Calculated properties

initially bare hexagonal La2O3(0001) after adsorption of 1.7 HBr per nm², 1.20 nm² cell / r²SCAN+rVV10 (remark: from a provisional projection) / initial-state average ICOHP of the back bonds to O left unbroken, for surface La that gains 1 added Br neighbors -3.24 eV / average La-O back-bond ICOHP after surface modification (unbroken bonds, surface La with 1 added Br) -3.02 eV
abstraction transition state of Hf(CH3O)4(g) + O(g) → Hf(CH3O)3(HCHO)(g) + OH(g), triplet path / ωB97X-D3(BJ) / imaginary frequency magnitude 357 cm⁻¹ / bond length d_Hf–O of the additional bond between the two reacting species 2.48 Å / Hf–O Mayer BO (additional inter-reactant bond) 0.20 / overall charge on the first reactant's atoms by Hirshfeld (stockholder) partitioning -0.03 e / spin density summed over the first reactant's atoms 0.35
a bilayer of PtSSe (S-Pt-Se from the bottom) on PtSe2 in AbC AbC stacking, sites lettered from the bottom, anions in capitals, strained to a common lattice / optB86b-vdW (remark: not checked against measurements) / valence band edge E_v relative to the vacuum above the top surface -4.783 eV / E_CBM w.r.t. the vacuum above the top surface -4.461 eV
CH3CH2I* dissociation to CH2CH2I* and H* on Ir(111) with 1.9 preadsorbed methylcyclopentadienyl groups per nm², 1.61 nm² cell / harmonic transition-state theory on rev-vdW-DF2 (remark: this method missed its lab check on clean surfaces' barriers; further bonds break past the saddle) / decadic logarithm of the forward rate coefficient in s⁻¹ at 200 °C 9.6 / decadic logarithm of the forward rate coefficient in s⁻¹ at 300 °C 10.2 / decadic logarithm of the forward rate coefficient in s⁻¹ at 400 °C 10.6 / log10 of the backward rate constant in site⁻¹ s⁻¹ at 300 °C and unit coverages 10.0
reaction AlCpI2* → AlCpI* + I* on Al-terminated D023-ZrAl3(110) / harmonic transition-state theory on r²SCAN+rVV10//rev-vdW-DF2 (remark: the same calculation in rev-vdW-DF2 missed its lab check on barriers) / decadic logarithm of the forward rate coefficient in s⁻¹ at 200 °C 11.5 / decadic logarithm of the forward rate coefficient in s⁻¹ at 300 °C 11.6 / decadic logarithm of the forward rate coefficient in s⁻¹ at 400 °C 11.8 / log10 of the backward rate constant in site⁻¹ s⁻¹ at 300 °C and unit coverages 8.5 / log10 of the reactive sticking coefficient at 300 °C 0.0
reaction Ni(CH2CHCH2)(Cp)* → Ni(CH2CHCH)(Cp)* + H* on Ni-terminated δ-Ni2Si(100) (axes b < a < c) precovered with 22.9 Ni per nm², 1.05 nm² cell / harmonic transition-state theory on rev-vdW-DF2 (remark: this method missed its lab check on clean surfaces' barriers; the barrier may be too high, as the path starts above the reactants' lowest state; the program warned about an electronic state; may be too fast, as any rise to the separated fragments isn't counted) / log10 of the reactive sticking coefficient at 300 °C 0.0
cubic rocksalt (B1) AlN with beryllium and zirconium substituting 25% and 25% of the cations, respectively, stress-free, one quasi-random Al24Be12Zr12N48 cell / r²SCAN+rVV10 / average volume per cation 19.06 Å3
amorphous ternary oxide containing indium and gallium in a mole ratio of 3 to 1, In atom (bonded to 5 O; to 4 O without the defect; 2.99 Å from the defect) at interstitial H (charge -1; as a hydroxyl; nearest metals In at 2.6 Å, In at 2.6 Å, In at 3.0 Å, In at 3.0 Å and Ga at 3.2 Å) / LAK on r²SCAN geometries (remark: such values missed their lab check, which had only other elements; a learned potential made the glass; it may ionize in a larger cell; metals trap two of the electrons, and in HSE06 such forms are almost never as stable as charge +1; includes a lasting rearrangement of the glass) / ¹¹⁵In quadrupolar coupling constant C_Q 305 MHz
BN in F-43m, Mn on B's site, charge +2, spin 1, about Td symmetry, nucleus: N with 3 B at 1.58 Å and 1 Mn at 1.73 Å, 1.73 Å from the atom with the most spin, mean of 4 alike / r²SCAN on HSE06 geometries (remark: in a test radical the isotropic part was over 25% off the all-electron value) / ¹⁴N Fermi contact hyperfine constant -2.58 MHz / dipolar hyperfine coupling T of ¹⁴N (A∥ = A_iso + 2T) -1.67 MHz
HfZrO4 in Pc, Sr on Hf's site next to Ti on Hf's site, polar orthorhombic phase, Hf and Zr in alternate (001) planes, charge -1, spin 1/2, about C1 symmetry, nucleus: Hf with 7 O at 2.04 to 2.27 Å, 3.14 Å from the atom with the most spin / r²SCAN on HSE06 geometries (remark: this charge is never the stable one; the isotropic part lacks core polarization) / A_iso(¹⁷⁷Hf) -6.05 MHz / axial part (A∥ − A_iso)/2 of the ¹⁷⁷Hf hyperfine tensor -0.27 MHz
amorphous indium gallium zinc oxide with an atomic ratio of In:Ga:Zn = 3:2:1, O atom (of a hydroxyl; neighbours Ga at 1.95 Å (which has 4 O), In at 2.20 Å (5 O), In at 2.35 Å (6 O); H at 0.990 Å; 0.99 Å from the defect) at interstitial H (charge +1; as a hydroxyl; nearest metals Ga at 2.4 Å, In at 2.5 Å, In at 2.8 Å, In at 2.9 Å and In at 3.0 Å) / HSE06 on r²SCAN geometries (remark: such values missed their lab check; a learned potential made the glass; the sign means little, as η is near 1) / electric quadrupole coupling constant C_Q of the O-17 nucleus -4.61 MHz / EFG tensor asymmetry 0.91
Mo in Im-3m, free-standing 1.18 nm thick (111) film, 13 atomic layers, with 5.8 H atoms/nm² adsorbed in an ordered layer on the top face, 300 K, current along [10-1] / DFT-r2SCAN (remark: not checked against measurements) / ballistic conductance per unit width 6.63 G₀/nm / Sharvin conductance per unit cross section G_Sh/A 0.434 ×10¹⁵ S/m² / ballistic conductance per unit area normalised by its bulk value 0.377 / conductivity ratio σ/σ_bulk assuming equal, constant relaxation times 0.115 / ballistic conductance normalized to the clean-film value in the same crystallographic direction 0.914